We ran r2SCAN+rVV10 on NiTe$_2$ in No. 58 (remark: the crystal is unstable) and found that its exothermicity of reaction with solid S is 0.48 eV per S atom. We ran r2SCAN+rVV10 on Al2MoSe4 in P-1 and found that its atomic volume is 23.4 Å3/atom.